First-principles data

With PBEsol, we obtain for the (010) surface of AgTeI (C2/m) (10.5-Å-thick slab) a vacuum work function of 5.20 eV.